First-principles data

Within PBEsol, the MoRu (100) surface (C2) (7.0-Å-thick slab) is found to have a DOS near EF (about ±0.2 eV) of 1.082 states/eV per atom.

Within LDA, the Al3Ca3PtSn2 (10-10) surface (P-62m) (6.3-Å-thick slab) (remark: doubtful) is found to have a DOS near EF (about ±0.2 eV) of 0.839 states/eV per atom.

Within r2SCAN+rVV10, L12 Tl3Yb is found to have a DOS near EF (about ±0.2 eV) of 0.492 states/eV per atom and a mean magnitude of the group velocity on the Fermi surface of 9.911 10⁵ m/s.

The (10-10) surface of K2NbCl6 (P-3m1) (11.9 Å film) was studied in r2SCAN+SOC, where its DOS near EF (about ±0.2 eV) equals 1.133 states/eV per atom.

A thin (110)-oriented layer of RuV (film thickness ~8 Å) was studied in LDA, where its DOS near EF (about ±0.2 eV) equals 1.137 states/eV per atom.

Within r2SCAN, the ordered MgIn0.8Al0.2 (110) surface (P4/mmm) (6.8-Å-thick slab) is found to have a DOS near EF (about ±0.2 eV) of 0.449 states/eV per atom.

A thin (001)-oriented layer of SiWZr (with a thickness of about 8 Å, orientation given in the ordered crystal's own axes) was studied in vdW-DF-cx, where its DOS near EF (about ±0.2 eV) equals 0.686 states/eV per atom.

Within vdW-DF-cx, the HfMgNiZn (110) surface (F-43m) (6.7-Å-thick slab) is found to have a DOS near EF (about ±0.2 eV) of 0.780 states/eV per atom.

Within r2SCAN, the (100) surface of SrCuGa2Al (I-4m2) (10.5 Å film) is found to have a DOS near EF (about ±0.2 eV) of 0.460 states/eV per atom.

the Cr4VW3 (110) surface (P4/mmm) (4.2-Å-thick slab) was studied in r2SCAN, where its DOS near EF (about ±0.2 eV) equals 1.362 states/eV per atom.

the Hf3IrRu2 (110) surface (P4/mmm) (9.2-Å-thick slab) was studied in PBEsol, where its DOS near EF (about ±0.2 eV) equals 0.447 states/eV per atom.

Within WC, the (001) surface of BaPd4Ge4 (I4/m) (9.5 Å film) is found to have a DOS near EF (about ±0.2 eV) of 0.600 states/eV per atom.